{"formula": "Ba4LuSbO8", "sg": "Cmmm", "xc": "r2SCAN shifted to the HSE06 gap", "refractive index along the a axis at 589 nm": 1.94, "b-axis refractive index at 589 nm": 1.97, "refractive index n_c at 589 nm": 1.94}
{"formula": "RbTlAl2Cl8", "sg": "R-3", "xc": "r2SCAN shifted to the HSE06 gap+SOC", "RI at 589 nm (polarization ⊥ c)": 1.72, "refractive index n_c at 589 nm": 1.71}
{"formula": "AgTiPS5", "sg": "P-1", "xc": "r2SCAN+rVV10 shifted to the HSE06 gap", "principal refractive index at 589 nm (11° from b)": 2.88, "refractive index at 589 nm for light polarized nearly perpendicular to the ab plane": 3.03, "index of refraction at 4° to the a-axis for a wavelength of 589 nm": 3.63}
{"formula": "BaAgF5", "sg": "C2/c", "xc": "r2SCAN shifted to the HSE06 gap", "refractive index at 589 nm at 15° to the c axis": 1.54, "b-axis refractive index at 589 nm": 1.96, "index of refraction at 38° to the a-axis for a wavelength of 589 nm": 2.03}